Computed values

[r2SCAN+rVV10] free-standing (001) slab of monoclinic (P21/c) Hf0.5Zr0.5O2 with 6 cation layers, Hf and Zr in alternate planes, with 2 × (O replaced by 2 F) on each face per 27 Å² cell (remark: not checked against measurements; the k-mesh can miss a band edge): ionisation potential averaged over the two faces = 9.51 eV, depth of the conduction band minimum below the vacuum level, averaged over both faces = 5.09 eV, calculated Eg (counting any surface states) = 4.42 eV